Computed values

compound & system & method & remark & shortest Ti–Si bond length [Å] & length of the longest titanium–silicon bond [Å] & substrate–adsorbate bond distance d(Ti–S) [Å] \\
\hline
pristine (001) facet of C54-type TiSi$_{2}$ & surface Ti atom (bonded to 8 Si, and to S of the adsorbate; level with the adsorbate-free surface's top heavy atom) beside intact adsorbed BuSH, adsorption density 0.64 nm⁻² & r2SCAN+rVV10 & the thin slab distorts; the surface is metastable, as it has a lower form & 2.56 & 2.90 & 2.57 \\